Computed values

An O atom (bonded to 2 In and 2 Zn at 1.90 to 2.24 Å) in amorphous In-Ga-Zn-O (In:Ga:Zn = 5:1:6) (no defects, quench #4) was studied in HSE06 on r2SCAN geometries (remark: such values missed their lab check; a learned potential made the glass), where its ¹⁷O QCC (C_Q) equals 4.18 MHz.
Within r²SCAN, an O atom (neighbours Zn at 2.01 Å (which has 4 O), Zn at 2.04 Å (5 O), In at 2.12 Å (5 O), In at 2.15 Å (5 O); 2.12 Å from the defect) at an O vacancy (charge +2; the missing O was bonded to 1 In, 1 Ga and 2 Zn; nearest metals Zn at 1.8 Å, In at 2.1 Å, Zn at 2.5 Å, Ga at 2.7 Å and Zn at 3.1 Å) in amorphous In-Ga-Zn-O (In:Ga:Zn = 2:1:3) (remark: such values missed their lab check; a learned potential made the glass; includes a lasting rearrangement of the glass) is found to have a ¹⁷O QCC (C_Q) of 3.45 MHz and a η_Q of 0.59.
An O atom (bonded to 2 Ga and 1 Zn; 3.79 Å from the defect) at an O vacancy holding two H (charge 0; as two H on metals; the missing O was bonded to 2 Ga and 1 Zn; nearest metals Ga at 1.7 Å, Ga at 1.9 Å, Zn at 3.4 Å, In at 3.9 Å and Ga at 4.1 Å) in low-density non-crystalline InGaZnO4 (mass density 5.24 g/cm³) was studied in LAK on r2SCAN geometries (remark: such values missed their lab check; a learned potential made the glass), where its ¹⁷O QCC (C_Q) equals 4.87 MHz.
An O atom (bonded to 4 In; 2.60 Å from the defect) at interstitial H (charge -1; as H on metal; nearest metals In at 1.9 Å, In at 2.0 Å, In at 2.8 Å, In at 2.8 Å and In at 3.3 Å) in glassy In2O3 was studied in HSE06 on r2SCAN geometries (remark: such values missed their lab check; a learned potential made the glass; usually not the lowest form at this charge), where its ¹⁷O QCC (C_Q) equals -2.08 MHz.
An O atom (bonded to 2 In and 2 Ga; 2.98 Å from the defect) at an O vacancy holding one H (charge +1; as H on metal; the missing O was bonded to 3 In and 1 Zn; nearest metals In at 2.1 Å, In at 2.3 Å, Zn at 2.3 Å, In at 2.4 Å and Zn at 3.2 Å) in amorphous In-Ga-Zn-O (In:Ga:Zn = 4:2:3) was studied in HSE06 on r2SCAN geometries (remark: such values missed their lab check; a learned potential made the glass), where its ¹⁷O QCC (C_Q) equals 3.15 MHz.
An O atom (bonded to 1 In and 3 Zn; 2.01 Å from the defect) at an O vacancy holding two H (charge +2; as one H on metal and a hydroxyl; the missing O was bonded to 1 In and 3 Zn; nearest metals Zn at 1.9 Å, Zn at 2.2 Å, In at 2.3 Å, Zn at 2.8 Å and Zn at 3.1 Å) in amorphous oxide of In and Zn in the atomic ratio 1:5 was studied in HSE06 on r2SCAN geometries (remark: such values missed their lab check; a learned potential made the glass), where its ¹⁷O QCC (C_Q) equals -2.60 MHz.
An O atom (bonded to 2 Ga and 1 Zn; 2.95 Å from the defect) at an O vacancy (charge +2; the missing O was bonded to 1 In, 1 Ga and 1 Zn; nearest metals In at 2.2 Å, Ga at 2.5 Å, Zn at 2.7 Å, Zn at 3.0 Å and Ga at 3.8 Å) in amorphous In-Ga-Zn-O (In:Ga:Zn = 1:3:2) was studied in LAK on r2SCAN geometries (remark: such values missed their lab check; a learned potential made the glass; includes a lasting rearrangement of the glass), where its ¹⁷O QCC (C_Q) equals 4.88 MHz.
An O atom (bonded to 3 In and 1 Zn; 3.49 Å from the defect) at an O vacancy (charge 0; the missing O was bonded to 3 In and 1 Zn; nearest metals In at 2.0 Å, In at 2.4 Å, Zn at 2.6 Å, In at 2.8 Å and Zn at 3.4 Å) in amorphous In-Zn oxide (In:Zn = 1:1) was studied in r²SCAN (remark: such values missed their lab check; a learned potential made the glass), where its ¹⁷O QCC (C_Q) equals -2.98 MHz and its η_Q equals 0.28.